DFT results

According to r²SCAN, Al-site Ti at the symmetric tilt grain boundary with (101) boundary plane and [010] tilt axis in θ-CuAl2 (replacing aluminum 3.5 Å from the grain-boundary plane, one solute atom for every 0.92 nm²) (remark: not checked against measurements; a lower structure of the clean boundary exists) has a segregation energy from a substitutional site in bulk CuAl2 (negative if bound) of 0.21 eV.
According to r²SCAN, S substituting for Al at the metastable form of the coincidence interface of Al-terminated θ-CuAl2(001) with N-terminated WC-type TaN(0001) (substitutional solute on the Al sublattice at 2.0 Å from the interfacial plane, 1.08 nm² per solute, 3:15 supercell matching, rotation 15°, in-plane strain in TaN of 0.1% and -3.7%) (remark: not checked against measurements; an idealized interface, with no sites tried inside the TaN; the clean interface may be only metastable; a lower structure may exist; the solute relaxes over 1 Å off that site) has a segregation energy from a substitutional site in bulk CuAl2 (negative if bound) of -0.70 eV.
According to r²SCAN, Si substituting for Al at the coincidence interface of Al-terminated θ-CuAl2(001) with O-terminated α-quartz SiO2(0001) (substituting for Al 1.5 Å from the interface plane, one solute atom per 1.08 nm², matched at 3:5 surface cells, rotated by 15°, SiO2 strained by 3.5% and -0.4%) (remark: not checked against measurements; an idealized interface, with no sites tried inside the SiO2; the partner has distorted) has a segregation energy from a substitutional site in bulk CuAl2 (negative if bound) of -0.44 eV.
According to GGA-PBEsol, S substituting for Al at the coincidence interface of Al-terminated θ-CuAl2(001) with TiN(001) (area per solute 0.72 nm², supercell with 1:4 surface cells, rotation angle 0°, in-plane strains in TiN of 0.3% and 0.3%) (remark: not checked against measurements; an idealized interface, with no sites tried inside the TiN; the solute relaxes over 1 Å off that site) has a segregation energy from a substitutional site in bulk CuAl2 (negative if bound) (most stable site) of -0.15 eV.